Simulation summary

Calculations on the point defect C_{i} in MgSi23 in Pm-3n with r²SCAN yield a volume occupied by a single inserted C atom of 5.7 Å³ and a change in total magnetic moment of the cell on adding one C atom of 0.00 μB. With r²SCAN, we obtain for the point defect C_{i} in Cu7Ge in Fm-3m a volume occupied by a single inserted C atom of 9.7 Å³ and a change in total magnetic moment of the cell on adding one C atom of 0.00 μB. With r²SCAN, we obtain for interstitial C in Sc4C3 in I-43d a volume occupied by a single inserted C atom of 10.5 Å³ and a change in total magnetic moment of the cell on adding one C atom of 1.98 μB. With r²SCAN, we obtain for the point defect C_{i} in Co7NiSi16 in Fm-3m (remark: with one Co atom pushed out of its site) a volume occupied by a single inserted C atom of 7.3 Å³. With r2SCAN+rVV10, we obtain for interstitial C in Hg2ZnTe3 in Cc a volume occupied by a single inserted C atom of -0.4 Å³ and a change in total magnetic moment of the cell on adding one C atom of 0.00 μB. With r²SCAN, we obtain for interstitial C in rock-salt CdS in Fm-3m a volume occupied by a single inserted C atom of 15.1 Å³ and a change in total magnetic moment of the cell on adding one C atom of 1.85 μB. With r2SCAN+rVV10, we obtain for the point defect C_{i} in ordered Cd0.5Zn0.5Te0.75Se0.25 in C2 a volume occupied by a single inserted C atom of 7.0 Å³ and a change in total magnetic moment of the cell on adding one C atom of 0.00 μB. With r2SCAN+rVV10, we obtain for interstitial C in Cd7ZnTe8 in F-43m a volume occupied by a single inserted C atom of 4.6 Å³ and a change in total magnetic moment of the cell on adding one C atom of 0.00 μB.